crystal, case, method, remark, IR intensity per cell with the field normal to the surface [km/mol]
low-cristobalite SiO2(101) (single-silanol coverage: 4.9 nm⁻²), "band of the antisymmetric N-C stretch of CH3 bonded to N (the higher in wavenumber of 2 such; 2 modes per cell) at the reacting site after the step O-H* + HfCp(NMe2)3 → O-Hf(NMe2)3* + CpH, 1.6 nm² cell", DFT-PBEsol, not checked against measurements; the product may have lower forms, 19